Task: estimate the r²SCAN+rVV10 result for trigonal PbInPuBr6 (#163).
Answer: net magnetic moment 0.6 μB/atom

Task: estimate the r²SCAN+rVV10 result for Sn6As5 (C2/m).
Answer: resistivity times mean free path along worst axis 22.9 ×10⁻¹⁶ Ω m²

Task: estimate the r²SCAN+rVV10 result for triclinic KCdGeAs2 (#2).
Answer: energy above hull 0.0 meV/atom, cohesive energy 2.88 eV/atom and density 4.79 g/cm³

Q: What does r²SCAN give for Ca12Pd6Bi (Im-3)?
A: The plasma frequency is 2.02 eV, the rms Fermi velocity is 2.90 ×10⁵ m/s and the resistivity times mean free path is 39.4 ×10⁻¹⁶ Ω m².